Computed values

Within r2SCAN, Ge22Sb10Te29Se39 glass (at.%) (remark: a learned potential made the glass) is found to have an ε(0) of 16.3. Within r2SCAN with HSE06's shift, amorphous La89Hf11 oxynitride with 34% N (remark: a learned potential made the glass) is found to have a calculated Tauc band gap of 2.96 eV and a refractive index (633 nm) of 2.336. Within r2SCAN+rVV10, SnO2–In2O3–WO3 glass (85.1 mol% SnO2, 6.4 mol% In2O3, 8.5 mol% WO3) (remark: a learned potential made the glass) is found to have a mass per unit volume of 6.669 g/cm³, a Young's modulus E of 119 GPa, a mean cationic coordination number ⟨CN⟩ of 5.85, an average nearest-neighbor bond length of 2.061 Å and a formation energy per atom of -1.79 eV atom⁻¹. Within r2SCAN with HSE06's shift, (SiO2)0.722(Al2O3)0.183(TiO2)0.095 glass (remark: a learned potential made the glass) is found to have a calculated Tauc band gap of 4.38 eV and a refractive index (633 nm) of 1.571. amorphous La73Hf27 oxide was studied in r2SCAN (remark: a learned potential made the glass), where its ε(0) equals 24.5. Within r2SCAN+rVV10, Hf0.92Al0.08O1.26N0.47 glass (remark: a learned potential made the glass) is found to have a mass per unit volume of 9.500 g/cm³, a Young's modulus E of 149 GPa, a mean cationic coordination number ⟨CN⟩ of 6.01, an average nearest-neighbor bond length of 2.107 Å and a formation energy per atom of -3.10 eV atom⁻¹. Within r2SCAN with HSE06's shift, Ge48Se45S7 glass (at.%) (remark: a learned potential made the glass) is found to have a refractive index (1550 nm) of 3.490. Si0.6Al0.4O1.1N0.47 glass was studied in r2SCAN (remark: a learned potential made the glass), where its calculated bandgap with tail states equals 3.70 eV. (Bi2O3)0.404(Ga2O3)0.351(TeO2)0.246 glass was studied in r2SCAN with HSE06's shift (remark: a learned potential made the glass), where its refractive index (633 nm) equals 2.160. Within r2SCAN with HSE06's shift, (SiO2)0.767(B2O3)0.122(La2O3)0.041(ZnO)0.07 glass (remark: a learned potential made the glass) is found to have a refractive index (633 nm) of 1.519. (SiO2)0.561(Ta2O5)0.273(La2O3)0.165 glass was studied in r2SCAN+rVV10 (remark: a learned potential made the glass), where its mass per unit volume equals 5.426 g/cm³, its Young's modulus E equals 69.4 GPa, its mean cationic coordination number ⟨CN⟩ equals 5.28, its average nearest-neighbor bond length equals 2.032 Å and its formation energy per atom equals -3.17 eV atom⁻¹. (In2O3)0.274(ZnO)0.382(GeO2)0.178(SnO2)0.166 glass was studied in r2SCAN with HSE06's shift (remark: a learned potential made the glass), where its refractive index (633 nm) equals 2.044. Within r2SCAN, (La2O3)0.37(ZrO2)0.438(SiO2)0.192 glass (remark: a learned potential made the glass) is found to have an ε(0) of 22.1. amorphous Si78B13Ca9 oxynitride with 71% N was studied in r2SCAN+rVV10 (remark: a learned potential made the glass), where its mass per unit volume equals 2.791 g/cm³, its Young's modulus E equals 168 GPa, its mean cationic coordination number ⟨CN⟩ equals 4.09, its average nearest-neighbor bond length equals 1.804 Å and its formation energy per atom equals -1.56 eV atom⁻¹. Within r2SCAN with HSE06's shift, Si75H20N5 glass (density 2.348 g/cm³) (remark: a learned potential made the glass; this method failed a lab check: refractive index) is found to have a refractive index (633 nm) of 3.836. Within r2SCAN with HSE06's shift, amorphous Al48Si35La17 oxide (remark: a learned potential made the glass) is found to have a refractive index (633 nm) of 1.674. Ge15Te8Se77 glass (at.%) was studied in r2SCAN (remark: a learned potential made the glass), where its ε(0) equals 10.8. Ge18Se82 glass (at.%) was studied in r2SCAN+D3 (remark: a learned potential made the glass), where its calculated gap without tail states equals 1.73 eV. Within r2SCAN, HfO2–SiO2–ZrO2 glass (47 mol% HfO2, 31 mol% SiO2, 22 mol% ZrO2) (remark: a learned potential made the glass) is found to have an ε(0) of 13.3. Si40C29H20N11 glass (density 2.133 g/cm³) was studied in r2SCAN+rVV10 (remark: a learned potential made the glass), where its Young's modulus E equals 129 GPa, its average nearest-neighbor bond length equals 1.888 Å, its formation energy per atom equals -0.0801 eV atom⁻¹ and its hydrostatic stress (compression positive) equals -6.6 GPa. Within r2SCAN, Si93O7 glass (at.%, density 2.470 g/cm³) (remark: a learned potential made the glass) is found to have an ε(0) of 16.0. Al0.56Ba0.44O0.88N0.26 glass was studied in r2SCAN (remark: a learned potential made the glass), where its ε(0) equals 13.2. Within r2SCAN, (TiO2)0.528(SrO)0.435(Ta2O5)0.036 glass (remark: a learned potential made the glass) is found to have an ε(0) of 17.8. Within r2SCAN+rVV10, amorphous Hf75Ta25 oxide (remark: a learned potential made the glass) is found to have a mass per unit volume of 9.245 g/cm³, a Young's modulus E of 137 GPa, a mean cationic coordination number ⟨CN⟩ of 6.38, an average nearest-neighbor bond length of 2.081 Å and a formation energy per atom of -3.54 eV atom⁻¹.